Cd4Hf3SnO12 in P-1, +3% uniaxial deformation along [001] by r²SCAN => 50th-percentile optical transition energy 8.323 eV, energy relative to the unstrained structure 8.326 meV atom⁻¹, uniaxial normal stress (compression negative) 7.250 GPa
InAl5P2As4 in P3m1, -1.5% biaxial strain in the (0001) plane by HSE06+BSE => 50th-percentile optical transition energy 4.515 eV
HfSeTe in I212121 by TPSS => 50th-percentile optical transition energy 4.071 eV
Sr3ZnO4 in Amm2 by r²SCAN => 50th-percentile optical transition energy 7.856 eV
ordered Mg2Zn0.5Hg0.5As2 in P3m1, -1.5% uniaxial deformation along [0001] by LDA => 50th-percentile optical transition energy 2.921 eV, energy relative to the unstrained structure 1.333 meV atom⁻¹, uniaxial normal stress (compression negative) -1.397 GPa
tetragonal cesium lead bromide by HSE => 50th-percentile optical transition energy 6.805 eV
ordered In0.375Ga0.5Al0.125P in Pm by TASK => 50th-percentile optical transition energy 5.433 eV
magnesium oxide in R3m by r²SCAN => 50th-percentile optical transition energy 10.39 eV
Pd3ZnO6 in Cmmm by mBJ => 50th-percentile optical transition energy 3.389 eV
beta-SnS in Cmcm, -1.6% uniaxial strain along [010] by r2SCAN+rVV10 => 50th-percentile optical transition energy 2.789 eV, energy relative to the unstrained structure 1.164 meV atom⁻¹, uniaxial normal stress (compression negative) -0.946 GPa
chalcopyrite silver gallium selenide, strained +1.12% in shear between [001] and [110] by r²SCAN => 50th-percentile optical transition energy 4.837 eV, energy relative to the unstrained structure 0.202 meV atom⁻¹, stress in shear 0.239 GPa
YbFCl in P4/nmm, under 12 GPa pressure by Hartree-Fock (remark: 4f levels left out) => 50th-percentile optical transition energy 20.66 eV
InGa2AlSb4 in Aem2 by GGA-PBEsol => 50th-percentile optical transition energy 2.888 eV, energy relative to the ordered I-4 structure 1.979 meV atom⁻¹
Cu3AgZn2Si2Te8 in C2, (010) biaxial strain, ε = +0.5% by r²SCAN => 50th-percentile optical transition energy 3.705 eV, energy relative to the unstrained structure 0.273 meV atom⁻¹, average in-plane stress (tensile positive) 0.346 GPa
BaAg2SiS3Se in P1 by GGA-PBEsol => 50th-percentile optical transition energy 5.099 eV
Y2ZnSnO6 in C2/m, under 5 GPa pressure by GGA-PBEsol => 50th-percentile optical transition energy 8.258 eV